1. adsorbed SiH2Cl on the Ni/Si-terminated (111) surface of NiSi at a cyclopentadienyl precoverage of 1.9 nm⁻², lateral cell area: 1.54 nm²: rev-vdW-DF2 shortest adsorbate-surface Si-Si bond length 2.35 Å, longest intra-adsorbate Si-H bond length 1.50 Å, Si–Cl bond length in the adsorbate 2.11 Å
2. SiH3SiH on Si-terminated C54-TiSi2(111): rev-vdW-DF2 shortest adsorbate-surface Si-Si bond length 2.44 Å, shortest Si–Ti bond length between adsorbate and surface 2.59 Å, longest intra-adsorbate Si-H bond length 1.50 Å, Si-Si bond length of the adsorbed species 2.36 Å
3. cyclo[CH(Si)CHCHCHCH]* on Si-terminated TaSi2(10-12): rev-vdW-DF2 shortest adsorbate-surface Si-Si bond length 2.44 Å, shortest Si–Ta bond length between adsorbate and surface 2.64 Å, shortest C–Si bond length between adsorbate and surface 2.03 Å, Si–C bond length in the adsorbate 1.93 Å, longest C–C bond in the adsorbed species 1.56 Å
4. cyclo[CH(SiH)CHCHCHCH] adsorbed on Si-terminated ZrSi2(021) (axes c < a < b): rev-vdW-DF2 shortest adsorbate-surface Si-Si bond length 2.42 Å, shortest Si–Zr bond length between adsorbate and surface 2.80 Å, shortest C–Si bond length between adsorbate and surface 1.97 Å, Si–H bond length in the adsorbate 1.50 Å, Si–C bond length in the adsorbate 1.94 Å, longest C–C bond in the adsorbed species 1.56 Å
5. SiH3SiH adsorbed on Si-terminated tetragonal WSi2(112): rev-vdW-DF2 shortest adsorbate-surface Si-Si bond length 2.28 Å, shortest Si–W bond length between adsorbate and surface 2.63 Å, longest intra-adsorbate Si-H bond length 1.50 Å, Si-Si bond length of the adsorbed species 2.34 Å
6. SiH4 adsorbed on Mo/Si-terminated tetragonal MoSi2(110): rev-vdW-DF2 shortest adsorbate-surface Si-Si bond length 2.48 Å, shortest Si–Mo bond length between adsorbate and surface 2.85 Å, shortest H–Mo bond length between adsorbate and surface 1.82 Å, longest intra-adsorbate Si-H bond length 1.88 Å
7. SiHI2/Si-terminated CoSi2(111) with an I precoverage of 6.3 nm⁻², lateral cell area: 1.12 nm²: rev-vdW-DF2 shortest adsorbate-surface Si-Si bond length 2.46 Å, longest intra-adsorbate I-Si bond length 2.55 Å, Si–H bond length in the adsorbate 1.49 Å
8. surface-bound SiF on silicon-terminated NbSi2(10-12): rev-vdW-DF2 shortest adsorbate-surface Si-Si bond length 2.40 Å, shortest Si–Nb bond length between adsorbate and surface 2.67 Å, F–Si bond length in the adsorbate 1.62 Å
9. SiH adsorbed on Si-terminated Mo3Si(110): rev-vdW-DF2 (remark: some starts fell apart, so it may be short-lived) shortest adsorbate-surface Si-Si bond length 2.47 Å, shortest Si–Mo bond length between adsorbate and surface 2.51 Å, Si–H bond length in the adsorbate 1.50 Å
10. SiH3SiH adsorbed on Si-terminated PtSi(011) (axes b < a < c): rev-vdW-DF2 shortest adsorbate-surface Si-Si bond length 2.46 Å, shortest Si–Pt bond length between adsorbate and surface 2.52 Å, longest intra-adsorbate Si-H bond length 1.50 Å, Si-Si bond length of the adsorbed species 2.36 Å